First-principles data

crystal; space group; system; theory; remark; result
c-boron nitride; -; Si at the B position (Si_B), most stable configuration of each charge state; DFT (r2SCAN); not checked against measurements; "relaxation volume in charge state -1 with the Fermi level at the valence band maximum 10.5 Å^3; charge-state -1 relaxation volume, Fermi level pinned to the conduction band edge 9.9 Å^3; lowest (most negative or least positive) strain derivative of the formation energy among defect orientations, (001) biaxial tension, charge state -1, Fermi level at the valence band maximum -404 meV/%; largest (most positive) strain derivative of the formation energy among defect orientations, (001) biaxial tension, charge state -1, Fermi level at the valence band maximum -398 meV/%; rate of change of the formation energy with uniaxial-stress tensile strain along [110], q = -1, Fermi energy at the valence band edge, lowest value over orientations -273 meV/%; maximum strain derivative of the defect formation energy over orientations, uniaxial tension along [110], charge state -1, Fermi level at the VBM -128 meV/%"
aqueous cleavage of the Ge-Ge bond of Ge(OGeH3)3-GeH3 (a cluster model of germanium under its native oxide) by OH⁻; -; plus 3 explicit H2O, etchant conc. 1 M, proceeding associatively; ωB97M-V/C-PCM//B3LYP-D4; "this method missed its lab check; ωB97M-V's barriers for Ge and SiGe are far above those from measured etch rates"; "activation free energy at 25 °C (largest rise from the reactants or any earlier minimum) 68.3 kJ/mol; lg(k/s⁻¹) per bond from Eyring theory at 25 °C and c(etchant) = 1 mol/L 0.8"
amorphous phase of In-Ga-Zn-O with 1:1:4 cation stoichiometry; -; "O atom (neighbours Zn at 1.88 Å (which has 3 O), Zn at 2.11 Å (4 O), In at 2.15 Å (6 O), In at 2.21 Å (6 O); 2.75 Å from the defect) at an O vacancy holding one H (charge +1; as H on metal; the missing O was bonded to 1 Ga and 2 Zn; nearest metals Zn at 1.9 Å, Ga at 1.9 Å, Zn at 2.3 Å, Zn at 3.5 Å and In at 3.6 Å)"; HSE06 on r2SCAN geometries; "such values missed their lab check; a learned potential made the glass"; "oxygen-17 quadrupolar coupling C_Q -1.92 MHz; EFG asymmetry parameter η 0.78"
rutile-structured TiO2; -; P21/c phase, (101) film under 25% of the coherent epitaxial strain for IrO2; r2SCAN+rVV10; not checked against measurements; "mean distance between titanium and its coordinating neighbours 1.953 Å; d_min of Ti bonds 1.945 Å; effective CN of Ti atoms 6; greatest distance of any Ti atom from its ideal site 0.00 Å; greatest distance of any O atom from its ideal site 0.01 Å"
InGaZnO4 (amorphous, 6.9 surface OH per nm²); -; "surface Zn atom (bonded to 3 O, and to O of the adsorbate; 1.1 Å below the adsorbate-free surface's top heavy atom) beside the adsorbed product of the step O-ZnEt* + H2O → O-Zn(OH)* + C2H6 (earlier: ZnEt2 binds at O-H and loses Et as C2H6), surface concentration Γ = 0.86 nm⁻²"; HSE06 ΔSCF on r2SCAN+rVV10 geometries; "its lab check passed, but had no case like this; one small patch, and a learned potential made the glass; the surface is metastable, as it has a lower form; its calibration, in a metal, may not carry over; the product may have lower forms"; Zn 2p3/2 binding energy (referenced to the vacuum level of the adsorbate-free surface, calibrated to one measured line) 1026.35 eV
product complex (PC) for the ligand exchange WOCl4(g) + Zn(C2H5)2(g) → WO(C2H5)Cl3(g) + Zn(C2H5)Cl(g); -; singlet state; ωB97X-D3(BJ); -; "Zn-Cl bond distance (bond that forms during the reaction) 2.31 Å; Mayer bond order of the new Zn–Cl bond made by the reaction 0.58"
NiAl (nickel monoaluminide); Pm-3m; site-exchange disorder, chemical long-range order 0.75 on a scale from 0 for random to 1 for ordered; DFT (PBEsol); -; "typical nearest-neighbour Al–Al separation 2.65 Å; typical shortest Al–Ni distance for each Al atom 2.40 Å; typical nearest-neighbour Ni–Ni separation 2.56 Å"
monoclinic zirconium(IV) oxide; P2_1/c; Si at the Zr position neighboring a H interstitial defect (Si_Zr–H_i), q = +1; DFT (r2SCAN); -; "Zr Bader charge (one atom, 3.7 Å from the defect center) 2.66 e; Zr Bader charge (one atom, 4.0 Å from the defect center) 2.66 e; O Bader charge (one atom, 4.0 Å from the defect center) -1.36 e"
gas-phase dissociation IrCp⁺ → Ir + Cp⁺; -; -; ωB97M-V//ωB97X-D3(BJ); "not checked against measurements; includes a large, rough spin-orbit shift"; D(0 K) 4.82 eV
unimolecular decomposition of MoO2Cl(g) to MoO2(g) and Cl(g); -; -; ωB97M-V//ωB97X-D3(BJ); not checked against measurements; bond cleavage energy at 0 K 4.53 eV
a shorted capacitor of wurtzite Al0.67Sc0.33N (0001) between Pt(111) electrodes; -; 8 cation planes thick, ordered alloy with zigzag chains of the rarer cation, at -2% biaxial strain, fcc Pt strained to fit the film, abrupt single-domain model; RPBE on r2SCAN+rVV10 geometries; "the same calculation in r2SCAN+rVV10 missed its lab check; includes any change in the interface's bonding"; ΔΦ_B for electrons (P away from electrode − P toward electrode) -0.38 eV
an O vacancy holding one H in amorphous In-Ga-Zn oxide (In:Ga:Zn = 5:1:3); -; -; DFT (r2SCAN); "a learned potential made the glass; not checked against measurements; in r2SCAN it would probably ionise first at some sites"; "site-to-site variation (standard deviation) of the lowest single-step migration energy, H moving among metals at charge +1 0.77 eV; site-to-site standard deviation of the minimum single-hop barrier from metal-bound H to a hydroxyl, q = +1 0.24 eV"
bare, unpassivated (110) RuAl; -; "surface Ru atom (bonded to H, 6 Al and 4 Ru, and to Si of the adsorbate; 0.1 Å above the adsorbate-free surface's top heavy atom; one of 2 alike) beside reacted SiH3(NMe2) (split into C2H7NSi (on Al and Ru) and 2 × H (on Ru)), surface concentration Γ = 1.00 nm⁻²"; RPBE ΔSCF on r2SCAN+rVV10 geometries; "its lab check passed, but had no case like this; other products may be lower"; Ru 3d5/2 CLS relative to the substrate component 0.26 eV
the aqueous cleavage of the Si-O bond of Si(CH3)3-OSi(OH)3 (a cluster model of a silylated oxide or low-k film) by water (helped by ethylenediamine); -; 3 further explicit waters, etchant at 1 mol/L, associative path; ωB97M-V/SMD//B3LYP-D4; this method missed its lab check; "electronic energy change on forming the reactant complex from the isolated reactants -68.1 kJ/mol; ΔE_elec of TS1 (Si-O formation) vs. separated reactants 25.6 kJ/mol; electronic energy of the intermediate adduct with respect to the isolated reactants 1.3 kJ/mol; electronic energy of the second transition state (Si–O bond breaking) with respect to the isolated reactants 3.8 kJ/mol; E_elec(PC) rel. to isolated reactants -52.7 kJ/mol"
methylated amorphous SiO2 with 2.8 Si-CH3/nm² and 1.4 OH/nm² (model of SiOCH); -; "reaction Ru(tmm)(CO)3 → Ru(tmm)(CO)2* + CO (Ru(tmm)(CO)3 = tricarbonyl(trimethylenemethane)ruthenium) at a full inhibitor layer of bis(dimethylamino)dimethylsilane (bound by SiMe2(NMe2)2 + H* → SiC4H12N* + C2H7N; 0.7 per nm²), A = 1.45 nm² per cell"; rev-vdW-DF2//r2SCAN+rVV10; "not checked against measurements; from a constrained structure, not a true saddle; one patch of a glass that a learned potential made; the constraint may raise the top; the slab may have a lower form"; "TS energy relative to separated reactants 2.27 eV; reaction barrier from the adsorbed state 2.81 eV; ΔE_TS, inhibited minus uninhibited surface, each at its best site 1.07 eV"
wurtzite-type Al0.83Sc0.17N with yttrium substituted on 16.7% of the cation sites; -; no applied stress, one quasirandom Al32Sc8Y8N48 supercell, single-domain homogeneous reversal by way of the h-BN-type structure; HSE06 on r2SCAN+rVV10 geometries; -; calculated energy band gap (at the transition state) 2.66 eV